DFT results

compound & symmetry & functional & result \\
\hline
KTl2InF6 & I4/m, No. 87 & r2SCAN & volume per atom 18 Å³/atom \\
RbNaAl2Br8 & R-3, No. 148 & r²SCAN+SOC & spin-orbit-induced spin splitting in the valence band 0.00 meV; valence-band spin-splitting constant 0.00 eV Å; spin splitting ΔCB 0.00 meV; spin-splitting coefficient α for conduction electrons 0.00 eV Å \\
Sc3TaN4 & Cmmm, No. 65 & r2SCAN & visible light transmission (VLT) through a 10 nm film 85 %; spectral width of the indefinite-permittivity range 0.00 eV; avg. Im ε_inter for λ from 800 to 2500 nm 6.7 \\
Hf3TiAs2P2 & P3m1, No. 156 & r2SCAN & real part of the dielectric constant at a wavelength of 633 nm 4.2; ε2 at 633 nm 18 \\